Q: What does PBEsol ΔSCF on r²SCAN+rVV10 geometries give for an N atom (in C9H17N2Zr; bonded to 2 C and Zr, and to Al of the surface; one of 2 alike) of reacted ZrCp(NMe2)3 (split into C9H17N2Zr (on Al and N) and C2H6N (on Al)) on bare AlN (10-10) substrate (coverage = 0.59/nm2) (remark: its lab check passed, but had no case like this; other products may be lower)?
A: The N 1s core-level binding energy (CLBE, from the surface's pre-adsorption vacuum level, aligned to one measured peak) is 403.83 eV and the nitrogen 1s core-electron binding energy shift (ΔCEBE) from the same level in the substrate is 2.48 eV.

Q: What does PBEsol ΔSCF on r²SCAN+rVV10 geometries give for an N atom (in C6H17N2Si; bonded to 2 C and Si, and to Si of the surface; N-C 1.49 to 1.50 Å, N-Si 2.14 Å, N-surface Si 1.80 Å) of reacted SiMe2(NMe2)2 (split into C6H17N2Si (on N and Si) and H (on N)) on bare β-Si3N4 (0001) surface (coverage = 0.67/nm2) (remark: its lab check passed, but had no case like this; the surface is metastable, as it has a lower form; other products may be lower)?
A: The N 1s core-level binding energy (CLBE, from the surface's pre-adsorption vacuum level, aligned to one measured peak) is 405.25 eV and the nitrogen 1s core-electron binding energy shift (ΔCEBE) from the same level in the substrate is 2.44 eV.